the reaction AlH3(N(CH3)3)* → AlH3* + N(CH3)3* on Mo(110) precovered with 10.7 F per nm², 1.12 nm² cell | r2SCAN+rVV10//rev-vdW-DF2 (remark: the same calculation in rev-vdW-DF2 missed its lab check on clean surfaces' barriers; the layer has a lower arrangement that the search missed; the barrier may be too high, as the path starts above the reactants' lowest state; the layer rearranges into a higher form than its reference, and a lower one may exist; only an estimate, as no saddle converged) | energy of the transition state relative to the gas-phase reactant -1.73 eV